At the r²SCAN+rVV10 with HSE06 band edges level, the orthorhombic PdS2 (001)/cubic GaAs (100) interface shows a ΔE_v (film relative to the substrate) of -0.257 eV and a ΔE_c (film relative to the substrate) of -0.657 eV. At the r²SCAN+rVV10 with HSE06 band edges level, the orthorhombic P (010)/cubic PbS (100) interface shows a ΔE_v (film relative to the substrate) of -0.0506 eV and a ΔE_c (film relative to the substrate) of -0.101 eV. At the r²SCAN+rVV10 with HSE06 band edges level, the cubic HfO2 (111)/monoclinic Te2O5 (10-1) interface shows a ΔE_v (film relative to the substrate) of 0.155 eV and a ΔE_c (film relative to the substrate) of 2.25 eV. At the r²SCAN+rVV10 with HSE06 band edges level, the rhombohedral MgPSe3 (0001)/tetragonal CuInSe2 (101) interface shows a ΔE_v (film relative to the substrate) of -1.09 eV and a ΔE_c (film relative to the substrate) of 1.17 eV. At the r²SCAN+rVV10 with HSE06 band edges level, the tetragonal SrHCl (001)/tetragonal Ca4Sb2O (001) interface shows a ΔE_v (film relative to the substrate) of -3.28 eV and a ΔE_c (film relative to the substrate) of 0.396 eV. At the r²SCAN+rVV10 with HSE06 band edges level, the hexagonal CaIn2P2 (0001)/cubic GaAs (111)B interface, coincidence cell 2 shows a ΔE_v (film relative to the substrate) of 0.358 eV and a ΔE_c (film relative to the substrate) of 0.193 eV. At the r²SCAN+rVV10 with HSE06 band edges level, Ima2 Ca2Al2O5(010) on P42/nmc HfO2(100) shows a ΔE_v (film relative to the substrate) of 0.417 eV and a ΔE_c (film relative to the substrate) of -0.599 eV. At the r²SCAN+rVV10 with HSE06 band edges level, the monoclinic HfO2 (10-1)/orthorhombic ScAlN2 (010) [wurtzite (10-10)] interface, coincidence cell 2 shows a ΔE_v (film relative to the substrate) of -1.42 eV and a ΔE_c (film relative to the substrate) of 0.0396 eV. According to r²SCAN+rVV10 with HSE06 band edges, the rhombohedral GeTe (11-20)/monoclinic InTaO4 (110) interface has a ΔE_v (film relative to the substrate) of 3.47 eV and a ΔE_c (film relative to the substrate) of -1.19 eV. At the r²SCAN+rVV10 with HSE06 band edges level, I-42d CuInS2(110) on P21/m HfSe3(001) shows a ΔE_v (film relative to the substrate) of -0.326 eV and a ΔE_c (film relative to the substrate) of 0.0359 eV. According to r²SCAN+rVV10 with HSE06 band edges, P42/mnm SnO2(100) on P42/mnm MgF2(110) has a ΔE_v (film relative to the substrate) of 2.06 eV and a ΔE_c (film relative to the substrate) of -4.72 eV. At the r²SCAN+rVV10 with HSE06 band edges level, the orthorhombic YCuS2 (100)/trigonal Nd2O2Se (01-11) interface (remark: 4f levels left out) shows a ΔE_v (film relative to the substrate) of 0.354 eV and a ΔE_c (film relative to the substrate) of 0.0230 eV.